C6H14Fe2N4O4Te2 [P-1] by rVV10 => reciprocal of the direction-averaged inverse hole effective mass 1.629 m0, G_Hill 4.37 GPa, VRH Young's modulus 11.68 GPa, ν (Hill average) 0.337
ordered In₀.₅Ga₀.₂₅Al₀.₂₅P [R3m] by LAK => reciprocal of the direction-averaged inverse hole effective mass 0.307 m0
LuScH₄F₂ [I4/mmm], using the LuAlH₄F₂ cell parameters by r2SCAN meta-GGA => reciprocal of the direction-averaged inverse hole effective mass 0.548 m0
CaMg2S3 [C2/c] by DFT (PBEsol) => reciprocal of the direction-averaged inverse hole effective mass 0.511 m0, G_Hill 46.56 GPa, VRH Young's modulus 114.5 GPa, highest Γ-point phonon frequency of the simulation cell 329.7 cm-1, ΔE relative to the Immm configuration -1.399 meV per atom, ν (Hill average) 0.230